Formula & Space group & Theory & Electronic permittivity & Ionic permittivity & Refractive index & Birefringence & Reflectance below the gap & Electronic polarisability [Å³ per formula unit] \\
\hline
BiZn2VO6 & P-1 & r²SCAN & 4.60 & 10.2 & 2.15 & 0.070 & 0.133 & 16.9 \\
BaSrSi & Pnma & r²SCAN & 14.3 & 12.7 & 3.78 & 0.128 & 0.338 & 21.2 \\